DFT results

| crystal | symmetry | theory | remark | result |
|---|---|---|---|---|
| wurtz-stannite CdLi2GeO4 | - | DFT (r2SCAN) | signs depend on the cell's orientation | piezoelectric constant e15 0.36 C/m²; piezoelectric constant e24 0.40 C/m²; piezoelectric constant e31 0.57 C/m²; piezoelectric constant e32 0.50 C/m²; piezoelectric constant e33 -1.01 C/m² |
| orthorhombic AlSrON | Pca21, no. 29 | DFT (r2SCAN) | signs depend on the cell's orientation | piezoelectric constant e15 -0.32 C/m²; piezoelectric constant e24 -0.41 C/m²; piezoelectric constant e31 -0.55 C/m²; piezoelectric constant e32 -0.63 C/m²; piezoelectric constant e33 0.76 C/m² |
| monoclinic HgCu2SiSe3S | Cm, no. 8 | DFT (r2SCAN) | signs depend on the cell's orientation | piezoelectric constant e31 0.15 C/m²; piezoelectric constant e32 0.14 C/m²; piezoelectric constant e33 0.07 C/m²; piezoelectric constant e35 -0.02 C/m² |
| DyPtSb | F-43m | DFT (r2SCAN) | signs depend on the cell's orientation | piezoelectric constant e14 0.34 C/m² |
| cubic trithorium tetraphosphide (Th3P4) | I-43d, no. 220 | DFT (r2SCAN) | signs depend on the cell's orientation | piezoelectric constant e14 -0.49 C/m² |
| ABW-type AlCsSiO4 | - | DFT (r2SCAN) | signs depend on the cell's orientation | piezoelectric constant e15 -0.14 C/m²; piezoelectric constant e24 -0.08 C/m²; piezoelectric constant e31 0.03 C/m²; piezoelectric constant e32 -0.37 C/m²; piezoelectric constant e33 -0.07 C/m² |
| rhombohedral barium titanium oxide | - | DFT (r2SCAN) | signs depend on the cell's orientation | piezoelectric constant e15 -4.27 C/m²; piezoelectric constant e22 2.10 C/m²; piezoelectric constant e31 -2.22 C/m²; piezoelectric constant e33 -3.46 C/m² |
| ZnMnTeSe | R3m | r²SCAN+rVV10 and HSE06 | signs depend on the cell's orientation | piezoelectric constant e15 0.00 C/m²; piezoelectric constant e22 -0.03 C/m²; piezoelectric constant e31 -0.05 C/m²; piezoelectric constant e33 0.12 C/m² |